{"formula": "N on O's site near the interface of monoclinic HfO2(001) on amorphous SiO2", "case": "m-HfO₂, d = 0.5 Å from interface 2, site with 2 Hf and 1 Si neighbours", "xc": "HSE06", "remark": "one site in one model", "net spin moment, q = +2 [μ_B]": 1, "nearest-neighbor distance of the N atom, to Si, charge state +2 [Å]": 1.724, "IAO charge of the N atom, charge state +2 [e]": -0.75, "Hirshfeld spin on the main spin-bearing atom, N, q = +2 [μ_B]": 0.73}